r2SCAN predicts that Mg3In2O5F2 in I4/mmm has an electron effective mass m* of 0.42 m0.